Computed values

When Ga3Al3As2PSb3 (space group P31m) (P31m order with 33% unlike pairs) is calculated with SCAN (remark: doubtful: it includes the strain energy of another functional's geometry), the total energy with respect to the P31m configuration with 67% unlike-atom pairs is 2.124 meV per atom.